First-principles data

[r2SCAN] Ta₅Nb₄Ru (space group P4/mmm): heat of formation = -0.11 eV per atom
[r²SCAN+SOC] Ti₅Si₄ (space group P4₁2₁2), Zr at the Ti position (14-fold site), 1 in 20 (remark: doubtful: it includes the strain energy of another functional's geometry): energy of substitution = 0.54 eV
[rMS-RPBEl] ErCuGe (space group P6₃mc): calculated VBM–CBM gap = 0.00 eV
[r²SCAN+SOC] Pd₅Se (space group C2/m), (100) surface plane, 15.4 Å film: density of states within about 0.2 eV of the Fermi energy = 0.887 states/eV per atom
[r²SCAN+rVV10] 14H-PbI₂ (space group P3m1), 2D sheet, 3 layers: electron affinity (EA) = 3.75 eV
[PET-OMAD-S (machine-learned potential)] Ta₂NbC₃ (space group P3̄m1), (101̄0) surface plane, 10.9 Å film: γ_surf = 3.62 J/m²
[PBEsol] Nb2Fe3Co (space group P63/mmc), Cu substituting for Fe, 1 in 18: density of states within about 0.4 eV of the Fermi energy = 1.307 states/eV per atom, near-EF spin polarization = 4.36 %, net spin magnetic moment per cell = 13.99 μ_B, maximum local spin moment = 1.159 μ_B
[PET-OMat-S (machine-learned potential)] ordered MgSe₀.₁₂₅Te₀.₈₇₅ (space group Pmm2): heat of formation = -0.92 eV per atom